DFT results

* the reaction cyclo[CH(O)CHCHCHCH]* → (Cp)* + O* on Pt(111): rev-vdW-DF2 (remark: this method missed its lab check) activation energy from the adsorbed reactant 1.06 eV
* the reaction CH2CHCH(CH2)O* → CH2CHCHCH2* + O* on Ir(100): optB88-vdW//rev-vdW-DF2 (remark: the same calculation in rev-vdW-DF2 missed its lab check) activation energy from the adsorbed reactant 0.64 eV
* H2* → 2 H* on the (110) facet of Al3Ta, Al-terminated and precovered with 17.2 Al per nm², 1.4 nm² surface supercell: optB88-vdW//rev-vdW-DF2 (remark: the same calculation in rev-vdW-DF2 missed its lab check on clean surfaces' barriers; a stray imaginary mode, so a lower structure may lie near) activation energy from the adsorbed reactant 1.17 eV
* AlClI* → AlCl* + I* on the Al-terminated Ni2Al3(10-11) surface: rev-vdW-DF2 (remark: this method missed its lab check) activation energy from the adsorbed reactant 0.13 eV
* reaction AlCl3* → AlCl2* + Cl* on Al-terminated θ-CuAl2(001) precovered with 2.2 dmap per nm², 1.83 nm² cell, dmap: 1-dimethylamino-2-propoxide: rev-vdW-DF2 (remark: this method missed its lab check on clean surfaces' barriers; the surface itself rearranges; the layer rearranges into a higher form than its reference, and a lower one may exist) activation energy from the adsorbed reactant 0.56 eV
* the reaction Ti(CH3)2Cp2* → Ti(cyclo[CCHCHCHCH])(CH3)2(Cp)* + H* on Si-terminated C54-TiSi2(111) precovered with 2.8 (Cp) per nm², 1.82 nm² cell: r2SCAN+rVV10//rev-vdW-DF2 (remark: the same calculation in rev-vdW-DF2 missed its lab check on clean surfaces' barriers; the surface itself rearranges) activation energy from the adsorbed reactant 1.67 eV, transition-state energy relative to the gas-phase reactant 0.82 eV, transition-state energy relative to that on the clean surface, both referenced to the gas phase 0.43 eV
* AlMe2Cp(a) → AlMeCp(a) + CH3(a) over Al/Ir-terminated IrAl (110): RPBE//rev-vdW-DF2 (remark: an adsorbate's ring lies on the surface, and has nearly left its metal; close to its periodic image, so may depend on the cell's size) activation energy from the adsorbed reactant 0.38 eV
* surface dissociation step CH3N(CH3)CH2CH2N* + * → CH3N(CH2)CH2CH2N* + H* on Co/Si-terminated CoSi2(110): r2SCAN+rVV10//rev-vdW-DF2 (remark: the same calculation in rev-vdW-DF2 missed its lab check) activation energy from the adsorbed reactant 1.04 eV
* chlorine loss from adsorbed SiCl2I (SiCl2I* → SiClI* + Cl*) on the Ni/Si-terminated NiSi(010) slab with bulk axes b < a < c: r2SCAN+rVV10//rev-vdW-DF2 (remark: the same calculation in rev-vdW-DF2 missed its lab check) activation energy from the adsorbed reactant 0.23 eV
* reaction Al(Me-amd)I2* → Al(Me-amd)I* + I* on Al/Cu-terminated η2-CuAl(001) (axes b < c < a), Me-amd: N,N'-dimethylacetamidinate: optB88-vdW//rev-vdW-DF2 (remark: the same calculation in rev-vdW-DF2 missed its lab check) activation energy from the adsorbed reactant 0.12 eV, transition-state energy relative to the gas-phase reactant -2.81 eV
* NO(ad) → N(ad) + O(ad) on the Al-terminated D0₂₃ ZrAl3(110) slab: RPBE//rev-vdW-DF2 activation energy from the adsorbed reactant 0.15 eV
* the reaction SiHCl3* → SiCl3* + H* on Si-terminated NbSi2(10-12) precovered with 13.7 Si per nm², 1.53 nm² cell: r2SCAN+rVV10//rev-vdW-DF2 (remark: the same calculation in rev-vdW-DF2 missed its lab check on clean surfaces' barriers; the layer has a lower arrangement that the search missed; the surface itself rearranges) activation energy from the adsorbed reactant 0.70 eV, transition-state energy relative to the gas-phase reactant 0.22 eV